According to DFT-PBE, In3Sb3SeTe5S3 [Cm] (remark: doubtful: it includes the strain energy of another functional's geometry) has an energy of mixing ΔE_mix (reference states: In3Sb3SeTe8 and In3Sb3SeS8, both in space group Cm) of 23.59 meV per atom.